vdW-DF2 predicts that high quartz (silica) (remark: doubtful) has a hole effective mass (harmonic mean over directions) of 3.323 m₀.
r2SCAN gives lithium mercury iodide (Li2HgI4) in I-4 a hole effective mass (harmonic mean over directions) of 0.747 m₀.
LDA predicts that zirconium germanate in P-4m2 (remark: doubtful) has a hole effective mass (harmonic mean over directions) of 1.599 m₀.
PBE gives TiO2(B) in C2/m (+3.6% uniaxial strain along [010], other dimensions held) a hole effective mass (harmonic mean over directions) of 3.405 m₀, an elastic strain energy of 13.35 meV/atom and a longitudinal stress in uniaxial tension (+) or compression (−) of 9.678 GPa. Measurements on unstrained TiO2 (anatase, I41/amd) find a hole mass of 0.8 m_e (298 K).